Calculated properties

r²SCAN with semicore states predicts that an O atom (bonded to 1 In and 2 Ga at 1.88 to 2.12 Å) in amorphous InGaZnO₄ with a low mass density of 5.53 g cm⁻³ (defect-free, quenched sample 6) (remark: such values missed their lab check; a learned potential made the glass) has a nuclear quadrupole coupling constant C_Q of ¹⁷O of 5.36 MHz.